First-principles data

formula; system; theory; remark; initial-state In 1s binding-energy shift (relative to its element's mean in the defect-free film) [eV]; initial-state In 1s binding-energy shift (relative to the same atom without the defect) [eV]
amorphous In-Ga-Zn oxide (In:Ga:Zn = 10:1:1); "In atom (bonded to 5 O; 3.57 Å from the defect) at an O vacancy (charge +2; the missing O was bonded to 2 In and 1 Zn; nearest metals In at 2.4 Å, Zn at 2.5 Å, In at 2.6 Å, In at 3.3 Å and In at 3.6 Å)"; r2SCAN; "not checked against measurements; a learned potential made the glass; the structure isn't a minimum in HSE06; includes a lasting rearrangement of the glass; without the cell's charged background, about 0.2 eV higher per unit of positive charge; with the core hole its sign may differ"; 0.28; 0.10